Computed values

thermal ALD of Pt on Pt(111) from Pt(MeCp)(CH3)3, then (CH3)2NNH2, doses: 10 Pa for 2 s then 100 Pa for 10 s, with 5 s purges | a mean-field microkinetic model on optB88-vdW//rev-vdW-DF2 (worse than guessing on published processes) (remark: this model missed its lab check; the model has no sink for the precursor's carbon, so any that stays limits growth; no growth of Pt, with solid C favoured; that may be false, as this functional puts deposition too far uphill) | net growth per cycle of platinum at a deposition temperature of 100 °C: 0.00 atoms/nm² | net growth per cycle of platinum at a deposition temperature of 200 °C: 0.00 atoms/nm² | net growth per cycle of platinum at a deposition temperature of 400 °C: 0.067 atoms/nm²